Crystal, Symmetry, Method, Calculated optical bandgap at the G0W0/BSE level [eV], Energy of the lowest-lying direct excitonic state at the G₀W₀+BSE level [eV], Calculated electron–hole binding energy counted in the optical gap E_opt [eV]
Mg3NF3, No. 221, G0W0 with the Bethe-Salpeter equation (from r²SCAN), 6.44, 6.44, 0.67